First-principles data

Formula	System	Theory	Remark	Result
TiN(111), with a full layer of NH in the places of the next N	reaction N-H* + N-TiCl3* → (N)2TiCl2* + HCl (later ligand exchange; following N-H* + TiCl4 → N-TiCl3* + HCl; the grafted Ti is bonded to one N and two NH of the surface), in-plane supercell area 0.93 nm²	r2SCAN+rVV10	-	length of the new Ti-N bond in the product 1.96 Å
second intermediate in the aqueous cleavage of the Si-O bond of Si(OSiH3)2F-OSiH3 (a cluster model of SiO2) by F⁻ with NH4⁺	3 further explicit waters, etchant at 1 mol/L, its parts already together, associative path; at this point: adduct	B3LYP-D4/C-PCM	-	Si-O distance (bond to the leaving group) 1.730 Å
second transition state in the aqueous cleavage of the Si-N bond of Si(NHSiH3)2F-NHSiH3 (a cluster model of silicon nitride) by HF with H3O⁺	3 further explicit waters, etchant at 1 mol/L, its parts already together, associative path; at this point: H transfer	B3LYP-D4/C-PCM	-	Si-N distance (bond to the leaving group) 1.708 Å; magnitude of the imaginary frequency 945 cm-1
polar orthorhombic (Pca21) ZrO2 with Gd on 6.25% of the cation sites and compensating vacancies on 1.56% of the O sites	(111) film at -2% biaxial strain, one quasi-random Zr30Gd2O63 cell, uniform polarization reversal with the polar and spacer layers swapping roles	DFT (r2SCAN)	not checked against measurements; the polar phase is strongly distorted	switching barrier 23.8 meV per formula unit; energy of the reversed state relative to the start, with the dopants left in place 13.4 meV per formula unit; spontaneous polarization (half the charge switched along c) 42.4 μC/cm²
AsCl3 adsorbed on the bare (111) facet of Cu	coverage 1.14 per nm², reacted: split into As (on Cu) and 3 × Cl (on Cu), 3 As-Cl bonds opened	r2SCAN+rVV10	this method missed its lab check; other products may be lower	reactive adsorption energy from the gas (negative if exothermic) -4.44 eV
an isolated pair of neutral Li and As atoms	lowest electronic state found	scalar-relativistic r2SCAN	-	highest occupied orbital energy (0.8 Å apart) -6.64 eV; highest occupied orbital energy (0.9 Å apart) -6.40 eV; highest occupied orbital energy (1 Å apart) -6.16 eV; highest occupied orbital energy (1.1 Å apart) -5.92 eV; highest occupied orbital energy (1.2 Å apart) -5.69 eV; highest occupied orbital energy (1.3 Å apart) -5.49 eV
reaction GeF3I(g) → GeF3(g) + I(g)	-	PBE0-D3(BJ)//ωB97X-D3(BJ)	not checked against measurements	bond dissociation energy at 0 K 2.73 eV
a-Al2O3 (7.2 OH/nm²)	reaction O-H* + WCl5 → O-WCl4* + HCl, 1.11 nm² slab cell, gas phase at 10 Pa	transition-state theory on r2SCAN+rVV10	this method missed its lab check on sticking probabilities; a lower path may exist; includes a surface proton's move; one patch of a glass that a learned potential made; the adsorbed molecule has a nearly broken bond; the slab has a lower form; with estimated vibrations	log10 of the net rate per site in s⁻¹, ignoring competing reactions (150 °C) 3.2; log10 of the net rate per site in s⁻¹, ignoring competing reactions (250 °C) 4.1; log10 of the net rate per site in s⁻¹, ignoring competing reactions (350 °C) 4.0; log10 of the net rate per site in s⁻¹, ignoring competing reactions (450 °C) 4.0
aqueous species Mn(HO2)2(H2O)4⁺	octahedral, quintet, ligand bound by 2 O, protonated at O ×2; ligand, in any protonation state: peroxide	ωB97M-V/SMD//B3LYP-D4 with no outer waters	-	intrinsic atomic orbital charge on Mn 1.64 e; mean intrinsic atomic orbital charge per HO2 ligand -0.53 e; mean intrinsic atomic orbital charge per water ligand 0.10 e; intrinsic atomic orbital charge on the most positive H 0.444 e; spin population on Mn 3.98
wurtzite ZnO with Cd on 4.17% of the cation sites	stress-free, one quasi-random Zn46Cd2O48 cell, single domain	DFT-LDA	not checked against measurements	elastic constant C11 216 GPa; elastic constant C12 137 GPa; elastic constant C13 123 GPa; elastic constant C33 232 GPa; elastic constant C44 36 GPa
amorphous In-Ga-Zn oxide (In:Ga:Zn = 2:1:2)	Zn atom (bonded to 3 O and 1 H; to 4 O without the defect; 1.72 Å from the defect) at an O vacancy holding one H (charge +1; as H on metal; the missing O was bonded to 1 In, 1 Ga and 1 Zn; nearest metals Ga at 1.6 Å, Zn at 2.0 Å, In at 2.4 Å, Zn at 3.5 Å and Zn at 3.7 Å)	LAK on r2SCAN geometries	such values missed their lab check; a learned potential made the glass	quadrupole coupling C_Q of ⁶⁷Zn -22.1 MHz
polar ZrO2 (Pca2_1, No. 29) with 12.5% overall cation-site La occupancy built up by successively filling adjacent cation layers parallel to the bc plane and 3.12% of the O positions left empty to compensate	unstrained Zr28La4O62 supercell	r2SCAN+rVV10	not checked against measurements; a more distorted form of the stress-free polar phase is lower	mean optical permittivity 4.96